Within PET-OMat-S (machine-learned potential), a neutral Y vacancy (site 1 of 2) in YSc2AlN4 in P2 (32-atom cell, from the pure elements) is found to have a defect formation enthalpy ΔHf of 8.15 eV. Within PBE, neutral Vac(Ta) (site 2 of 2) in ordered Ta0.75Nb0.25C in P4/mmm, #123 (32-atom cell, from the pure elements) is found to have a defect formation enthalpy ΔHf of 4.27 eV. A neutral Sn-on-Hf antisite in Hf2CSn MAX phase in P63/mmc (32-atom cell, from the pure elements) was studied in PET-OMat-S (machine-learned potential), where its defect formation enthalpy ΔHf equals 4.35 eV. Neutral Vac(C) in HfZrCN in P3m1, #156 (36-atom cell, from the pure elements) was studied in PBE (remark: doubtful: it includes the strain energy of another functional's geometry), where its defect formation enthalpy ΔHf equals 0.73 eV. Within PBEsol, neutral Vac(O) (site 3 of 3) in Ga2TiO5 in C2/c, #15 (32-atom cell, from the pure elements) (remark: doubtful: it includes the strain energy of another functional's geometry) is found to have a defect formation enthalpy ΔHf of 4.88 eV. Neutral As(P) (next to 3 Al and 1 Ga) in Ga3Al2P2As3 in Cm, #8 (30-atom cell, from the pure elements) was studied in PET-OMat-S (machine-learned potential), where its defect formation enthalpy ΔHf equals 0.22 eV. Within LDA, a neutral Zn vacancy in MgZnO2 in R-3m (28-atom cell, from the pure elements) (remark: doubtful: it includes the strain energy of another functional's geometry) is found to have a defect formation enthalpy ΔHf of 5.24 eV. A neutral Rb vacancy in RbBF4 in Cmcm (36-atom cell, from the pure elements) was studied in PBE (remark: doubtful: it includes the strain energy of another functional's geometry), where its defect formation enthalpy ΔHf equals 7.50 eV. Neutral N(i) in Ba5Si3 in P4/ncc, #130 (32-atom cell, Si-rich) was studied in PBEsol, where its defect formation enthalpy ΔHf equals -1.17 eV. Neutral Vac(La) in LaPt4In in I-4m2, #119 (under +1% of biaxial strain in the (001) plane, 24-atom cell, from the pure elements) was studied in PET-OMAD-S (machine-learned potential), where its defect formation enthalpy ΔHf equals 3.58 eV. Neutral Vac(N) (site 4 of 8) in ordered Ge1.5Si1.5N4 in Pm, #6 (28-atom cell, from the pure elements) was studied in LDA (remark: doubtful: it includes the strain energy of another functional's geometry), where its defect formation enthalpy ΔHf equals 6.13 eV. A neutral Ta vacancy in Ta2V3Mn in R-3m (24-atom cell, from the pure elements) was studied in r2SCAN (remark: doubtful: it includes the strain energy of another functional's geometry), where its defect formation enthalpy ΔHf equals 6.18 eV. Within WC, a neutral N interstitial in wurtzite AlN in P63mc (under -0.5% of biaxial strain in the (0001) plane, 36-atom cell, N-rich) (remark: doubtful: it includes the strain energy of another functional's geometry) is found to have a defect formation enthalpy ΔHf of 4.91 eV. Neutral Va(Bi) (site 3 of 3) in Bi3V3N8 in Pm, #6 (28-atom cell, from the pure elements) was studied in LDA (remark: doubtful: it includes the strain energy of another functional's geometry), where its defect formation enthalpy ΔHf equals 4.40 eV. Within PBEsol, neutral H(i) in ordered Hf0.75Ti0.25O2 in I-42m, #121 (24-atom cell, from the pure elements) is found to have a defect formation enthalpy ΔHf of 1.94 eV. Within PBEsol, a neutral C interstitial in BaPtSi3 in I4mm (25-atom cell, from the pure elements) is found to have a defect formation enthalpy ΔHf of 1.66 eV. Neutral Vac(Co) (site 4 of 4) in Th2Co17 in R-3m, #166 (38-atom cell, Co-rich) was studied in MACE-MPA-0 (machine-learned potential), where its defect formation enthalpy ΔHf equals 1.38 eV. A neutral Cs vacancy in CsCl-type CsI in Pm-3m (32-atom cell, Cs-rich) was studied in PBE, where its defect formation enthalpy ΔHf equals 3.75 eV. A neutral H interstitial in hcp Al in P63/mmc (48-atom cell, from the pure elements) was studied in MACE-MPA-0 (machine-learned potential), where its defect formation enthalpy ΔHf equals 0.59 eV. Neutral Zn(Ti) in Ti2PdZn in P4/mmm, #123 (under +2% of biaxial strain in the (001) plane, 32-atom cell, from the pure elements) was studied in SevenNet-l3i5 (machine-learned potential), where its defect formation enthalpy ΔHf equals -0.18 eV. Neutral Vac(N) in WN in P63/mmc, #194 (32-atom cell, W-rich) was studied in PET-OMAD-S (machine-learned potential), where its defect formation enthalpy ΔHf equals 0.37 eV. Neutral H(i) in K2PtF6 in P-3, #147 (27-atom cell, from the pure elements) was studied in SevenNet-l3i5 (machine-learned potential), where its defect formation enthalpy ΔHf equals -0.45 eV. Within optB88-vdW, neutral Vac(Ni) (site 1 of 2) in delta-Ni2Si (24-atom cell, Si-rich) is found to have a defect formation enthalpy ΔHf of 0.43 eV. Within rVV10, neutral Vac(Zr) in ordered Zr0.75Ti0.25N in Pm-3m, #221 (32-atom cell, from the pure elements) (remark: doubtful: it includes the strain energy of another functional's geometry) is found to have a defect formation enthalpy ΔHf of 3.02 eV. Neutral Vac(Ge) in GeP3 in R-3m, #166 (32-atom cell, Ge-rich) was studied in r2SCAN (remark: doubtful: it includes the strain energy of another functional's geometry), where its defect formation enthalpy ΔHf equals 0.81 eV. Within LDA, neutral P(As) (next to 4 In) in In5AlP4As2 in P3m1, #156 (36-atom cell, from the pure elements) (remark: doubtful: it includes the strain energy of another functional's geometry) is found to have a defect formation enthalpy ΔHf of -0.03 eV. A neutral W vacancy (site 2 of 2) in NbW2MoS8 in Pmm2 (24-atom cell, from the pure elements) was studied in PET-OMAD-S (machine-learned potential) (remark: doubtful: it includes the strain energy of another functional's geometry), where its defect formation enthalpy ΔHf equals 6.41 eV. A neutral Y vacancy (site 1 of 2) in Y2TaNbO8 in C2 (24-atom cell, from the pure elements) was studied in PBEsol, where its defect formation enthalpy ΔHf equals 14.93 eV. Neutral Vac(C) in Ta4GeC3 in P-43m, #215 (64-atom cell, from the pure elements) was studied in LDA, where its defect formation enthalpy ΔHf equals 1.53 eV. Neutral Vac(Sn) in ordered Sn0.5Ge0.5O in P4/nmm, #129 (32-atom cell, from the pure elements) was studied in PET-OMat-S (machine-learned potential) (remark: doubtful: it includes the strain energy of another functional's geometry), where its defect formation enthalpy ΔHf equals 2.77 eV. Neutral Vac(Zr) (site 2 of 2) in Zr3NbC4 in R-3m, #166 (32-atom cell, from the pure elements) was studied in PBEsol (remark: doubtful: it includes the strain energy of another functional's geometry), where its defect formation enthalpy ΔHf equals 9.48 eV. Neutral Vac(Fe) in Sc2BiFeO6 in R3, #146 (40-atom cell, from the pure elements) was studied in PBE, where its defect formation enthalpy ΔHf equals 4.09 eV.